DFT results

PBEsol predicts that molybdenum atoms randomly occupying aluminum lattice sites in tetragonal CuAl2 intermetallic in I4/mcm (6.2 defects per 100 lattice sites, i.e. 9% of the Al sublattice) has a shortest distance from Mo to the nearest Mo of 2.28 Å, a shortest distance from Mo to the nearest Cu of 2.58 Å, a shortest distance from Mo to the nearest Al of 2.51 Å, a shortest distance from Cu to the nearest Cu of 2.31 Å, a shortest distance from Cu to the nearest Al of 2.38 Å and a shortest distance from Al to the nearest Al of 2.57 Å.